Calculated properties

formula  symmetry  method  L* value  redness (a*)  yellowness (b*)  C* (CIELAB color)
Zr3Ni3Ga8  C2/m  DFT-r2SCAN  78  -1  1  1
CaIr6Al12  R-3m  DFT-r2SCAN  70  -3  -1  3